| Crystal | Space group | System | Method | Surface formation energy [J/m^2] |
|---|---|---|---|---|
| In₃S₄ (130) surface | Cmmm | - | r²SCAN | 0.2 |
| Li2Zn2InGa5As8 | Pmm2 | (118) surface | GGA-PBEsol | 0.6 |
| Ga₅CsTe₈ (310) surface | I4̄m2 | - | r²SCAN+rVV10 | 0.5 |
| Ga₃InO₆ (201̄) surface | Cm | - | r²SCAN | 1.0 |
| Al₃Ru₆Fe₂Li (100) surface | Immm | - | r²SCAN | 2.4 |
| Sn₂Ba₆NH (210) surface | Fm3̄m | - | r²SCAN | 0.6 |
| Cu₃LiK₆Si₂As₆ (011̄2) surface | R32 | - | r²SCAN+rVV10 | 0.6 |
| Re₂Ba₂O₉ (011) surface | P2₁2₁2₁ | - | GGA-PBEsol | 0.3 |
| spinel Co₂MgO₄ (100) surface | - | no spin | r²SCAN | 1.6 |
| Sc4PtAu3 | Im-3m | (211) surface | r²SCAN | 1.3 |
| BaCaCd2Sn2P4 | R3m | (11-20) surface | r²SCAN | 0.6 |
| AuAg₄Sr (202̄1) surface | P6̄m2 | - | GGA-PBEsol | 0.9 |
| Sn2Ge | P42/ncm | (102) surface | r²SCAN | 0.8 |
| galena (PbS) | Fm-3m | (311) surface | r²SCAN+rVV10 | 0.5 |
| KGeAs | P63mc | (21-30) surface | r²SCAN+rVV10 | 0.6 |
| cristobalite-like GeSe₂ (101) surface | I4̄2d | - | r²SCAN+rVV10 | 0.6 |